DFT results

1. IrRhZr4 (space group No. 97), (110) slab, top layer Zr, then RhIr: r2SCAN electron work function 3.47 eV